crystal; symmetry; theory; atomic volume [Å³ per atom]
LaYSbP; R3m; r2SCAN meta-GGA; 28.7
AlBiSe; Pnma; r2SCAN meta-GGA; 28.9
AsBa2BiLi2; Amm2; PET-OMAD-S (machine-learned potential); 29.4
BaNi2Si; R3m; HSE06 hybrid DFT; 20.2